## gaseous MoCl4(OH), name: tetrachloro(hydroxo)molybdenum
ωB97X-D3(BJ) results
most positive spin population of an individual chlorine atom from Hirshfeld analysis: 0.08
sum of Hirshfeld spin populations on O and H of the hydroxo ligand: -0.01

## single ruthenium adatom on suspended monolayer WSe2 (1H polytype) without defects, at its final position after adsorption
r²SCAN+rVV10 results
Bader charge of Ru: 0.20 e
m_Hirshfeld(Ru): 1.45 μ_B
M_tot: 2 μ_B
shortest Ru–Se interatomic distance: 2.37 Å
shortest Ru–W interatomic distance: 2.76 Å

## AlN(0001) surface with 3/4 ML NH2 and 1/4 ML NH3 atop Al, after substitution of Cl for 9.0 NH2 per nm², reaction NH2(surface) + 1/2 Cl2(g) → Cl(surface) + 1/2 N2(g) + H2(g), 1.00 nm² slab cell
r²SCAN+rVV10 results
remark: not checked against measurements; the polar slab has an unscreened field
mean energy change of the reaction on going from zero to this coverage: -0.68 eV

## OH-terminated amorphous HfO2 (6.7 OH nm⁻²), tricarbonyl(trimethylenemethane)ruthenium adsorbed, in-plane cell area 1.19 nm²
optB88-vdW//r²SCAN+rVV10 results
remark: not checked against measurements; one patch of a glass that a learned potential made
adsorption energy for molecular (undissociated) adsorption, negative if favourable: -0.95 eV

## Al+V co-substituted HfO2 with the tetragonal P42/nmc structure (cation-site fractions: 3.12% Al, 3.12% V), zero stress, one Hf30AlVO64 special quasirandom structure (SQS)
DFT-r2SCAN results
remark: not checked against measurements; the tetragonal cell is distorted, and is tetragonal only on average
calculated electronic band gap (counting any defect levels): 2.54 eV

## H2S on Cl-functionalized α-cristobalite SiO2(101) (4.9 Cl per nm²), coverage 0.61 × 10¹⁴ cm⁻², molecular state
r²SCAN+rVV10 results
closest nonbonded contact between adsorbate S and surface Cl: 3.43 Å
largest adsorption-induced change in S-H bond length: 0.000 Å

## amorphous InGaZnO4 with a surface OH density of 6.9 nm⁻², surface Ga atom (bonded to 4 O, and to N of the adsorbate; 0.9 Å below the adsorbate-free surface's top heavy atom; one of 2 alike) beside intact adsorbed Sn(NMe2)4, surface coverage 0.86 nm⁻²
r²SCAN ΔSCF on r²SCAN+rVV10 geometries results
remark: its lab check passed, but had no case like this; one small patch, and a learned potential made the glass; the surface is metastable, as it has a lower form; at best metastable, as a reacted form is lower
Ga 2p3/2 BE shift from the substrate signal: 0.32 eV
Ga 2p3/2 CLS in the initial-state approximation, relative to the substrate peak: 0.09 eV
core-hole screening contribution to the Ga 2p3/2 BE shift relative to the substrate signal: 0.23 eV

## an isolated pair of neutral Ti and Zn atoms, lowest electronic state found, spin-unrestricted
scalar-relativistic r²SCAN results
net number of unpaired spins at a separation of 0.5 Å: 2
net number of unpaired spins at a separation of 0.6 Å: 4
net number of unpaired spins at a separation of 0.7 Å: 4
net number of unpaired spins at a separation of 0.8 Å: 4
net number of unpaired spins at a separation of 0.9 Å: 4
net number of unpaired spins at a separation of 1 Å: 4